Within r2SCAN+rVV10//rev-vdW-DF2, Zn(acac)* → Zn* + acac* on the Ru(0001) surface (acac: acetylacetonate) (remark: this method puts whole depositions too far uphill) is found to have a reaction energy for separately adsorbed reactants and products of -0.04 eV.
Within optB88-vdW//rev-vdW-DF2, the Langmuir–Hinshelwood step MoO₂Br₂* + AlH₃* → AlH₃Br* + MoO₂Br* on Mo(110) (remark: this method puts whole depositions too far uphill; a bond is so stretched that an adsorbate may be little more than its pieces) is found to have a reaction energy for separately adsorbed reactants and products of 0.12 eV.
Within rev-vdW-DF2//r2SCAN+rVV10, the reaction O-H* + O-Hf(NEtMe)3* → (O)2Hf(NEtMe)2* + HNEtMe (later ligand exchange; following O-H* + Hf(NEtMe)4 → O-Hf(NEtMe)3* + HNEtMe; the grafted Hf is bonded to one O and one OH of the surface) on α-cristobalite SiO2(101) with 4.9 single silanols per nm² (1.63 nm² cell) (remark: not checked against measurements) is found to have a ΔE_rxn (separated products) of -0.15 eV, a ΔEr at the best site identified, products at infinite separation of -0.35 eV, a surface reaction energy excluding product desorption of -0.36 eV and a desorption energy of the volatile product of 0.21 eV.
Within rev-vdW-DF2, CH₂CH* → C₂H₂* + H* on the Si-terminated C54-TiSi₂(111) surface (remark: not checked against measurements) is found to have a reaction energy for separately adsorbed reactants and products of 0.01 eV.